{"formula": "V_O–N pair near the monoclinic HfO2(001)/amorphous SiO2 heterointerface", "case": "m-HfO2 side of interface 2, defect-interface separation 0.8 Å", "xc": "HSE06", "remark": "one site in one model; includes a wider rearrangement of the stack; this method missed its lab check", "transition level above valence band of monoclinic HfO2 (+3/+2) [eV]": 1.78, "transition level above valence band of monoclinic HfO2 (+2/+1) [eV]": 2.38}